PbSnTe2 (space group P4/mmm, No. 123); LDA (remark: doubtful); shear modulus (Hill average): 32.92 GPa; Young's modulus (Hill average): 80.68 GPa; elastic constant C11: 91.12 GPa; elastic constant C12: 53.46 GPa; elastic constant C13: 2.56 GPa; elastic constant C33: 141.6 GPa
Zn2HgSTe2 (space group P3m1, No. 156); PBEsol; shear modulus (Hill average): 18.61 GPa; Young's modulus (Hill average): 49.76 GPa; elastic constant C11: 75.50 GPa; elastic constant C12: 36.97 GPa; elastic constant C13: 34.54 GPa; elastic constant C33: 96.88 GPa
Ga4PAs2Sb (space group Amm2, No. 38); GFN1-xTB (tight binding); shear modulus (Hill average): 28.82 GPa; Young's modulus (Hill average): 74.35 GPa; Poisson's ratio (Hill average): 0.290; Vickers hardness (empirical estimate): 4.353 GPa; longitudinal speed of sound in a polycrystal: 4.474 km/s; transverse speed of sound in a polycrystal: 2.434 km/s
Mg3Al (space group Pm-3m, No. 221); MACE-MPA-0 (machine-learned potential); shear modulus (Hill average): 21.86 GPa; Young's modulus (Hill average): 56.78 GPa; elastic constant C11: 67.78 GPa; elastic constant C12: 36.54 GPa; elastic constant C44: 27.39 GPa; Poisson's ratio (Hill average): 0.298
GeMoCSn (space group Pmm2); PET-OMat-S (machine-learned potential); shear modulus (Hill average): 23.73 GPa; Young's modulus (Hill average): 65.42 GPa; Poisson's ratio (Hill average): 0.378; longitudinal speed of sound in a polycrystal: 4.348 km/s; transverse speed of sound in a polycrystal: 1.923 km/s; elastic Debye temperature: 240.7 K
Ba2ZrSnO6 (space group P4/mmm, No. 123); rigid-ion Morse (force field); shear modulus (Hill average): 99.08 GPa; Young's modulus (Hill average): 248.2 GPa; elastic constant C11: 324.8 GPa; elastic constant C12: 88.76 GPa; elastic constant C13: 90.32 GPa; elastic constant C33: 314.8 GPa
Hf2RuTiO8 (space group C222, No. 21); MACE-MPA-0 (machine-learned potential); shear modulus (Hill average): 49.99 GPa; Young's modulus (Hill average): 135.3 GPa; Poisson's ratio (Hill average): 0.353; longitudinal speed of sound in a polycrystal: 5.764 km/s; transverse speed of sound in a polycrystal: 2.745 km/s; elastic Debye temperature: 388.8 K
RbGaF4 (space group I-4m2), on the lattice of CsGaF4; PET-MAD-S 1.6 (machine-learned potential); shear modulus (Hill average): 2.73 GPa; Young's modulus (Hill average): 7.40 GPa; elastic constant C11: 17.13 GPa; elastic constant C12: 13.09 GPa; elastic constant C13: 2.83 GPa; elastic constant C33: 11.07 GPa
YAlN2 (space group P3m1, No. 156); PBE; shear modulus (Hill average): 42.65 GPa; Young's modulus (Hill average): 115.4 GPa; elastic constant C11: 190.7 GPa; elastic constant C12: 85.84 GPa; elastic constant C13: 104.1 GPa
CdI2-type SnSe2; optB88-vdW; shear modulus (Hill average): 18.17 GPa; Young's modulus (Hill average): 46.37 GPa; elastic constant C11: 94.08 GPa; elastic constant C12: 24.90 GPa; elastic constant C13: 19.78 GPa
In4TeSe2S (space group P3m1, No. 156); MACE-MPA-0+D3(BJ) (machine-learned potential); shear modulus (Hill average): 11.12 GPa; Young's modulus (Hill average): 29.20 GPa; elastic constant C11: 58.18 GPa; elastic constant C12: 21.76 GPa; elastic constant C13: 10.66 GPa; elastic constant C33: 39.31 GPa
Nb2TiN3 (space group P2/m, No. 10); PET-OMat-S (machine-learned potential); shear modulus (Hill average): 95.51 GPa; Young's modulus (Hill average): 256.3 GPa; Poisson's ratio (Hill average): 0.342; longitudinal speed of sound in a polycrystal: 7.430 km/s; transverse speed of sound in a polycrystal: 3.642 km/s; elastic Debye temperature: 554.4 K